DFT (r2SCAN) run on BaCd2(PO4)2 [No. 148] finished: magnetic moment = 0.00 μ_B/atom
DFT (r2SCAN) run on Ni3Ir2 (01-12) [No. 166] finished: E_vac − E_F = 5.01 eV